Calculated properties

optB88-vdW run on IrCsS2 (R3m, No. 160) finished: θ_D from elastic constants = 281.5 K
r2SCAN meta-GGA run on PdPtHf4 (P4/mmm, No. 123) finished: N(E) within ~0.2 eV of E_F = 0.532 states/eV per atom
DFT (PBEsol) run on Ga4AgCuPt2 (Pm, No. 6) finished: crystal density = 11.09 g/cm^3, mean nearest-neighbour distance = 2.511 Å, lattice constant a = 5.801 Å, lattice parameter b = 3.418 Å, cell parameter along the c axis = 6.346 Å, lattice angle β of the conventional cell = 90.88 °
r2SCAN meta-GGA run on Ag6Ni (R-3m, No. 166) finished: N(E) within ~0.2 eV of E_F = 0.363 states/eV per atom
r2SCAN+rVV10 run on ordered MoSSe0.5Te0.5, 2D sheet, +0.8% in-plane biaxial strain finished: average electron effective mass = 0.51 m0
MVS run on krypton (Kr) (R-3m, No. 166) finished: calculated smallest valence-to-conduction band gap at the same k-point = 9.017 eV [measured: Kr (solid, Fm-3m): band gap 11.7 eV]
PBEsol+D3 run on rhombohedral sulfur, (0001) plane strained biaxially by +2.25%, remaining dimensions unchanged finished: calculated E_gap = 2.20 eV [measured: unstrained S (Fddd): band gap 2.5 eV]
DFT-LDA run on SnS2, sheet, +2% biaxial strain in its plane finished: ionization energy = 7.06 eV
PET-OMat-S (machine-learned potential) run on Ni3Pt2Co3Fe8 (Amm2, No. 38) finished: K_0 = 167 GPa
CHGNet 0.3.0 (machine-learned potential) run on Fe3CrLi4O8 (P2/m, No. 10) finished: V/N = 9.4 Å3/atom
DFT (PBEsol) run on Bi2O2ClBr, sheet, -1% biaxial strain in its plane finished: calculated E_gap = 2.58 eV
MACE-MPA-0 (machine-learned potential) run on GaLuO3 (Pm-3m, No. 221) finished: K_0 = 196 GPa
HSE06 hybrid DFT run on Ga2Sr3S6 (I4/mmm, No. 139) finished: N(E) within ~0.4 eV of E_F = 0.080 states/eV per atom
r2SCAN meta-GGA run on cadmium tin arsenide (CdSnAs2) (Pmn21, No. 31) finished: V/N = 28.7 Å3/atom
rev-vdW-DF2 run on Sn2HgLu (P4/nmm, No. 129), cell parameters taken from LuGaSn2 finished: calculated E_gap = 0.00 eV
r2SCAN meta-GGA run on Mo4Co3Ir (Pmm2), at 2 GPa finished: maximum first-shell bond length around molybdenum = 2.743 Å, volume strain ε_V = -0.679 %